DFT results

r2SCAN+rVV10//rev-vdW-DF2 run on the reaction CCHCHCHCC* → CCCHCHCC* + H* on Al/Ni-terminated NiAl(110) (remark: the same calculation in rev-vdW-DF2 missed its lab check) finished: activation energy (Ea) relative to the adsorbed reactant state = 0.96 eV
transition-state theory on rev-vdW-DF2//r2SCAN+rVV10 run on β-Si3N4(0001) with 6.0 OH and 6.0 NH per nm², reaction N-H* + Hf(NMe2)4 → N-Hf(NMe2)3* + HNMe2 (Hf(NMe2)4 = tetrakis(dimethylamido)hafnium) at a full inhibitor layer of (dimethylamino)trimethylsilane (bound by SiMe3(NMe2) + H* → SiC3H9* + C2H7N; 2.0 per nm²), less one molecule per cell,, 1.50 nm² cell, gas at 10 Pa (remark: not checked against measurements; an unconfirmed saddle; other bonds change too; the slab has a lower form; with estimated vibrations) finished: log k (base 10, k in s⁻¹) for the surface reaction from the adsorbed state at 250 °C = 0.1
r2SCAN+rVV10 run on MoOCl4 adsorbed on bare Mo(110), coverage 0.89 per nm², reacted: split into MoOCl (on Mo) and 3 × Cl (on Mo), 3 Mo-Cl bonds opened finished: shortest Mo(ads)–Mo(surf) bond = 2.37 Å, shortest interfacial Cl-Mo bond, adsorbate Cl to substrate Mo = 2.49 Å, shortest interfacial O-Mo bond, adsorbate O to substrate Mo = 2.11 Å
DFT (r2SCAN) run on low-density amorphous InGaZnO₄ (5.53 g/cm³), O atom (bonded to 3 In and 1 Zn at 1.98 to 2.27 Å), melt-quench model no. 5, without defects (remark: such values missed their lab check; a learned potential made the glass; the sign means little, as η is near 1) finished: ¹⁷O C_Q = 2.06 MHz, ηQ = 0.92